First-principles data

* NiInSn in #156: PBEsol density 8.346 g/cm³, mean distance to the nearest neighbour 2.586 Å, lattice constant a 3.308 Å, lattice constant c 6.135 Å, mean distance from the Ni site to its 6 nearest neighbours 2.596 Å